Task: estimate the r2SCAN result for Sb diffusion along the Σ5 (310)[001] symmetric tilt grain boundary in fcc Rh (remark: this method missed its lab check; may depend on the cell's width).
Answer: activation energy including any defect formation (along [001]) 1.58 eV, activation energy in the easiest direction minus the bulk's -1.77 eV and activation energy in the easiest direction minus the bulk's, plus the segregation energy -2.44 eV

Task: estimate the PBEsol result for gallium diffusion along the Σ11 (113)[1-10] symmetric tilt grain boundary in face-centered cubic iridium (remark: the same calculation in r2SCAN missed its lab check).
Answer: activation energy including any defect formation (along [1-10]) 2.85 eV, activation energy including any defect formation (along [33-2]) 4.03 eV, activation energy in the easiest direction minus the bulk's -1.44 eV and activation energy in the easiest direction minus the bulk's, plus the segregation energy -1.80 eV

Q: What does RPBE give for Al diffusion along the Σ11 (113)[1-10] symmetric tilt grain boundary in bcc Mo (remark: the same calculation in r2SCAN missed its lab check)?
A: The activation energy including any defect formation (along [1-10]) is 1.79 eV, the activation energy including any defect formation (along [33-2]) is 2.76 eV, the activation energy in the easiest direction minus the bulk's is -2.19 eV and the activation energy in the easiest direction minus the bulk's, plus the segregation energy is -2.57 eV.

Q: What does RPBE give for in-plane As diffusion at the Rh(111)/TiN(111) coincidence interface (Ti-terminated TiN) (16:13 surface unit cells, twist angle 13.9°, in-plane strain in TiN of -0.4% and -0.4%) (remark: the same calculation in r2SCAN missed its lab check; an idealized interface)?
A: The activation energy including any defect formation (along [-101]) is 2.52 eV, the activation energy including any defect formation (along [1-21]) is 2.52 eV, the activation energy in the easiest direction minus the bulk's is -0.03 eV and the activation energy in the easiest direction minus the bulk's, plus the segregation energy is -0.24 eV.

Q: What does PBEsol give for Ge diffusion along the fcc Cu Σ3[1-10](111) STGB (remark: the same calculation in r2SCAN missed its lab check)?
A: The activation energy including any defect formation (along [1-10]) is 1.88 eV, the activation energy including any defect formation (along [11-2]) is 1.88 eV, the activation energy in the easiest direction minus the bulk's is 0.01 eV and the activation energy in the easiest direction minus the bulk's, plus the segregation energy is -0.01 eV.

Task: estimate the RPBE result for C diffusion along the (11-21)[1-100] symmetric tilt grain boundary in hcp Ru (remark: the same calculation in r2SCAN missed its lab check).
Answer: activation energy including any defect formation (along [1-100]) 1.04 eV, activation energy including any defect formation (along [11-2-6]) 1.04 eV, activation energy in the easiest direction minus the bulk's -0.35 eV and activation energy in the easiest direction minus the bulk's, plus the segregation energy -0.65 eV

Q: What does r2SCAN give for Zr diffusion along the coincidence interface of Rh(111) with O-terminated α-quartz SiO2(0001) (matched at 13:4 surface cells, rotated by 13.9°, SiO2 strained by -1.5% and -1.5%) (remark: this method missed its lab check; an idealized interface; metastable, as the host can rebuild around the defect)?
A: The activation energy including any defect formation (along [-101]) is 2.93 eV, the activation energy including any defect formation (along [1-21]) is 2.93 eV, the activation energy in the easiest direction minus the bulk's is -0.54 eV and the activation energy in the easiest direction minus the bulk's, plus the segregation energy is -4.14 eV.

Task: estimate the rev-vdW-DF2 result for Al diffusion along the coincidence interface of Cu(111) with two sheets of graphene (12:13 coincidence cell, 16.1° rotation, graphene strained -1.5% and -1.5%) (remark: the same calculation in r2SCAN missed its lab check; an idealized interface).
Answer: activation energy including any defect formation (along [-101]) 1.44 eV, activation energy including any defect formation (along [1-21]) 1.44 eV, activation energy in the easiest direction minus the bulk's -0.32 eV and activation energy in the easiest direction minus the bulk's, plus the segregation energy -0.40 eV

Q: What does RPBE give for Cl diffusion along the coincidence interface of Mo(001) with TiN(001) (matched at 8:9 surface cells, rotated by 45°, TiN strained by -0.7% and -0.7%) (remark: the same calculation in r2SCAN missed its lab check; an idealized interface)?
A: The activation energy including any defect formation (along [010]) is 2.28 eV, the activation energy including any defect formation (along [-100]) is 2.28 eV, the activation energy in the easiest direction minus the bulk's is -0.72 eV and the activation energy in the easiest direction minus the bulk's, plus the segregation energy is -3.63 eV.